formula & case & method & W–O_carboxyl bond distance [Å] & r(W-oxo) [Å] & shortest W–O(hydroxide) distance [Å] & longest W–OH bond length [Å] \\
\hline
water-solvated [WO₂(C₂H₄O₂)₂(OH)₂] complex & distorted octahedral, singlet, ligand bound by 2 carboxyl O, protonated at carboxyl O ×2; ligand, in any protonation state: acetate & B3LYP-D4/C-PCM with no outer waters & 2.314 & 1.731 & 1.976 & 1.984 \\